Simulation summary

crystal & case & theory & remark & s-like net spin within the atom's PAW radius [electrons] & l = 1 projected spin population in the atom's PAW augmentation sphere [electrons] & atomic d spin population ρ_d within the PAW radius [electrons] \\
\hline
amorphous InGaZnO4 of low density (5.53 g/cm³) & Zn atom (neighbours O at 1.91, 1.99 and 1.99 Å; nearest metal Zn at 2.79 Å; 2.22 Å from the defect) at an O vacancy (charge +1; the missing O was bonded to 3 In and 1 Zn; nearest metals In at 1.9 Å, Zn at 2.2 Å, In at 2.5 Å, In at 2.8 Å and In at 2.9 Å) & LAK on r2SCAN geometries & a learned potential made the glass; this form is never the stable one in HSE06 & 0.039 & 0.044 & 0.015 \\